{"compound": "TaGeP", "space_group": "#129", "method": "WC", "formation energy [eV per atom]": -0.52}
{"compound": "CdZn7S5Se3", "space_group": "#156", "method": "r2SCAN+rVV10", "formation energy [eV per atom]": -0.90}
{"compound": "CuAl2AsSe2", "space_group": "I-4m2", "method": "LDA+U", "lowest optical phonon at the zone centre (negative if imaginary) [cm⁻¹]": 64.27}
{"compound": "Ge3Si3C2", "space_group": "#160", "method": "DFT-r2SCAN", "lattice constant a [Å]": 3.527, "lattice constant c [Å]": 35.57, "density [g/cm³]": 4.240, "mean distance to the nearest neighbour [Å]": 2.107}
{"compound": "TiTaNbRh", "space_group": "F-43m", "method": "DFT-PBEsol", "bulk modulus [GPa]": 204}
{"compound": "Ru2CoAl4", "space_group": "#166", "method": "DFT-PBEsol", "remark": "without LO-TO splitting", "highest zone-center phonon frequency [cm⁻¹]": 351}
{"compound": "Ba2Zn2BiSbF2", "space_group": "#99", "method": "r2SCAN+SOC", "volume [Å³ per atom]": 24.6}
{"compound": "Nb3Ru4Ir", "space_group": "I4/mmm", "method": "DFT-PBEsol", "elastic constant C33 [GPa]": 356.6, "elastic constant C44 [GPa]": 126.5, "Poisson's ratio (Hill average)": 0.330, "longitudinal speed of sound in a polycrystal [km/s]": 5.737, "transverse speed of sound in a polycrystal [km/s]": 2.890, "elastic Debye temperature [K]": 391.6}
{"compound": "RbNaZn2As2", "space_group": "#164", "method": "PET-OMat-S (machine-learned potential)", "shear modulus (Hill average) [GPa]": 22.66, "Young's modulus (Hill average) [GPa]": 54.84, "elastic constant C11 [GPa]": 103.4, "elastic constant C12 [GPa]": 26.18, "elastic constant C13 [GPa]": 7.63, "elastic constant C33 [GPa]": 36.47}
{"compound": "Cd5MgS4TeSe", "space_group": "Pm", "method": "DFT-PBEsol", "calculated band gap [eV]": 0.54}
{"compound": "BaZnSiGe2", "space_group": "I4mm", "method": "DFT-HSE06", "density of states within about 0.2 eV of the Fermi level [states/eV per atom]": 0.249}
{"compound": "Sc2HfCo3", "space_group": "#123", "method": "DFT-r2SCAN", "net magnetic moment [μB per atom]": 0.22}
{"compound": "zinc-blende aluminum arsenide", "space_group": "#216", "system": "[001]–[110] shear strain: +1.5%", "method": "TASK", "calculated band gap [eV]": 2.38, "measured": "unstrained AlAs (F-43m): band gap 2.15 eV (300 K)"}
{"compound": "Pb4SnTe5", "space_group": "#71", "method": "DFT-PBEsol", "remark": "without LO-TO splitting", "highest zone-center phonon frequency [cm⁻¹]": 115}
{"compound": "Ag2Al", "space_group": "#65", "method": "vdW-DF2", "density of states within about 0.2 eV of the Fermi level [states/eV per atom]": 0.336}
{"compound": "WTiGe2", "space_group": "P-6m2", "method": "vdW-DF3-opt2", "formation energy [eV per atom]": -0.13}